First-principles data

According to PET-OMat-S (machine-learned potential), the (110) surface of TiTaGe2Si2 in F222 (8.4 Å film) has a surface energy σ of 1.98 J m⁻².
According to SevenNet-0+D3(BJ) (machine-learned potential), an O-on-Cl substitution (O_Cl) (site 2 of 4) in SbI₃Cl₈ in No. 2 (substituted fraction x = 1/24) has a substitution energy of 0.82 eV.
According to SevenNet-0 (machine-learned potential), Cs₂PbCdBrCl₅ in No. 47 has a bulk modulus K of 24 GPa.
At the PBE+D3(BJ) level, a sheet of monoclinic molybdenum(IV) telluride (N = 2 layers) shows an average nearest-neighbour interatomic distance of 2.732 angstrom, a thickness between the outermost atoms of 10.86 angstrom and an average interlayer distance d of 6.741 angstrom.
At the MS2 level, a neutral Mg vacancy (V_Mg) in spinel magnesium orthogermanate (28-atom supercell, referenced to the pure elements) (remark: doubtful: it includes the strain energy of another functional's geometry) shows a formation energy E_f of 8.89 eV.
At the GGA-PBEsol level, Si₃CGe₂(100) surface in No. 119 (film thickness: 5.5 Å, termination: H) shows a surface energy γ relative to the bulk crystal and gas-phase H₂ of -0.147 J m⁻².
According to GGA-PBE, CsCl-type IrGa(110) surface in No. 221 (slab thickness = 8.7 Å) has an average nearest-neighbour interatomic distance of 2.591 angstrom, a z_max − z_min of the slab's atomic positions of 6.885 angstrom and a shortest interatomic distance of 2.542 angstrom.
According to PBE+D4, CsAg₃S₂(100) surface in No. 12 (slab thickness = 14.6 Å) has a CBM depth below vacuum of 3.44 eV.
According to DFT-LDA, a sheet of β-hafnium nitride bromide in No. 166 (1 layer thick) has a calculated direct gap Eg,dir of 2.322 eV.
At the GGA-PBEsol level, trigonal tellurium(0001) surface in No. 154 (slab thickness = 11.9 Å) shows a CBM depth below vacuum of 5.06 eV. Experiment gives Te (P3121) an electron affinity of 4.6 eV.
At the r2SCAN+D3(BJ) level, a neutral N vacancy (V_N) in γ-trisilicon tetranitride (28-atom host supercell) (remark: doubtful) shows a net spin magnetisation per cell of 0.500 Bohr magnetons and a highest spin magnetic moment among all atomic sites of 0.103 Bohr magnetons.
According to GGA-PBE, K2NiF4-type caesium tetrachlorocadmate(100) surface (slab thickness = 10.8 Å) has a VBM depth below vacuum of 5.97 eV.